Formula, System, Functional, Remark, Result
SiF₃N(CH₃)₂* → N(CH₃)₂* + SiF₃* on Si-terminated tetragonal WSi₂(112), -, harmonic transition-state theory on rev-vdW-DF2, this method missed its lab check on barriers, "log10 of the forward rate constant in s⁻¹ at 200 °C 5.4; log10 of the forward rate constant in s⁻¹ at 300 °C 6.5; log10 of the forward rate constant in s⁻¹ at 400 °C 7.4; log10 of the reverse rate coefficient in s⁻¹ per surface site at 300 °C, for unit coverages of the reacting species -1.1; log10 of the reactive sticking probability at 300 °C -4.7"
perovskite CaTiO3 with 1 La for Ca and 1 Ga for Ti in 8 formula units, "one quasi-random cell, stress-free, space group P1, pseudocubic axes a ≤ b ≤ c", DFT (LDA), the same calculation in PBEsol on the r2SCAN+rVV10 structure missed its lab check, ion-clamped dielectric constant in the a direction 5.98; bb component of the electronic dielectric tensor 6.02; optical dielectric constant along the c axis 5.97